First-principles data

## Be lattice diffusion in face-centred cubic Rh
DFT (PBEsol) results
remark: the same calculation in r2SCAN missed its lab check
Em of the substitutional Be–Rh vacancy pair: 1.32 eV
migration barrier of the Be interstitial or interstitialcy: 2.37 eV